Simulation summary

r2SCAN predicts that interstitial B in Ti5Si3 (space group P63/mcm) (most stable site, B next to 6 Ti) has a shortest boron-titanium distance of 2.24 Å and a distance from B to the nearest ideal Ti lattice site of 2.26 Å. r2SCAN predicts that a boron interstitial in Ti2N (space group P4_2/mnm, no. 136) (other low-energy geometry: B_N with the ejected host N off-lattice, B–Ti coordination number 6, B offset 0.04 Å from the nearest ideal N site) has a shortest boron-titanium distance of 2.13 Å.